Computed values

According to the mean of r2SCAN and BEEF-vdW, chemisorbed O on 1 ML Pd/Ru(0001) strained by +0.8% has an adsorption energy E_ads of O at 1/4 monolayer of -0.77 eV, an adsorption energy E_ads of the O added between 1/4 and 1/2 ML of -0.19 eV, an adsorption energy E_ads of the O added between 1/2 and 1 ML of 1.06 eV, a Δφ(θ = 1/4 ML) of 0.96 eV, a wavenumber of the perpendicular mode of adsorbed O at 1/4 ML of 450 1/cm and a swap energy of the two topmost layers of the oxygen-covered surface of -0.091 eV/atom. At the the mean of r2SCAN and BEEF-vdW level, atomic oxygen on the Ir–Ir–Pt(111) surface shows an adsorption energy E_ads of O at 1/4 monolayer of -1.80 eV and a swap energy of the two topmost layers of the oxygen-covered surface of 0.00 eV/atom. According to the mean of r2SCAN and BEEF-vdW, oxygen on a monolayer of Mo on Ir(111) has an adsorption energy E_ads of O at 1/4 monolayer of -4.25 eV, an adsorption energy E_ads of the O added between 1/4 and 1/2 ML of -4.26 eV and a swap energy of the two topmost layers of the oxygen-covered surface of 0.63 eV/atom. At the BEEF-vdW (VASP, free layers: 2, k points: 12, layers: 4) level, oxygen chemisorbed on a one-atom-thick palladium overlayer on the (111) face of platinum shows an adsorption energy E_ads of O at 1/4 monolayer of -1.06 eV, an adsorption energy E_ads of the O added between 1/4 and 1/2 ML of -0.5 eV and an adsorption energy E_ads of the O added between 1/2 and 1 ML of 0.68 eV. According to the mean of r2SCAN and BEEF-vdW, oxygen on Hf(0001) at +1% strain has an adsorption energy E_ads of O at 1/4 monolayer of -6.26 eV, an adsorption energy E_ads of the O added between 1/4 and 1/2 ML of -6.09 eV, an adsorption energy E_ads of the O added between 1/2 and 1 ML of -5.36 eV, a Δφ(θ = 1/4 ML) of -0.29 eV, a wavenumber of the perpendicular mode of adsorbed O at 1/4 ML of 439 1/cm and a swap energy of the two topmost layers of the oxygen-covered surface of 0.00 eV/atom. At the BEEF-vdW (VASP, free layers: 3, k points: 12, layers: 6, spin orbit: False) level, chemisorbed O on 1 ML Pt/Au(111) strained by +2% shows an adsorption energy E_ads of O at 1/4 monolayer of -1.51 eV and a wavenumber of the perpendicular mode of adsorbed O at 1/4 ML of 316 1/cm. According to the mean of r2SCAN and BEEF-vdW, oxygen chemisorbed on a one-atom-thick rhenium overlayer on the (110) face of tungsten has an adsorption energy E_ads of O at 1/4 monolayer of -3.44 eV, an adsorption energy E_ads of the O added between 1/4 and 1/2 ML of -3.18 eV, an adsorption energy E_ads of the O added between 1/2 and 1 ML of -2.67 eV, a Δφ(θ = 1/4 ML) of 0.23 eV, a wavenumber of the perpendicular mode of adsorbed O at 1/4 ML of 497 1/cm and a swap energy of the two topmost layers of the oxygen-covered surface of -0.12 eV/atom. At the HSE06 (our DFT code, free layers: 2, k points: 16, layers: 4) level, O/Ir(111) (ε = +6.5%) shows an adsorption energy E_ads of O at 1/4 monolayer of -2.57 eV and a Δφ(θ = 1/4 ML) of 0.14 eV. According to r2SCAN (VASP, four layers), O/Ni(111) (ε = -3%) has an adsorption energy E_ads of O at 1/4 monolayer of -2.42 eV and a Δφ(θ = 1/4 ML) of 0.96 eV. At the HSE06 (our DFT code, free layers: 2, k points: 12, layers: 4) level, O adsorbed on an Ir/Rh/Ir(111) sandwich structure strained by -3% shows an adsorption energy E_ads of O at 1/4 monolayer of -1.58 eV and a Δφ(θ = 1/4 ML) of 0.40 eV. According to RPA (VASP, free layers: 2, k points: 12, layers: 4), oxygen on Pd(111) at +0.6% strain has an adsorption energy E_ads of O at 1/4 monolayer of -1.35 eV and an adsorption energy E_ads of the O added between 1/4 and 1/2 ML of -0.65 eV. At the RPA (GPAW) level, O adsorbed on a Co/Ni/Co(0001) sandwich structure strained by +2% shows an adsorption energy E_ads of O at 1/4 monolayer of -2.21 eV and an adsorption energy E_ads of the O added between 1/4 and 1/2 ML of -1.69 eV.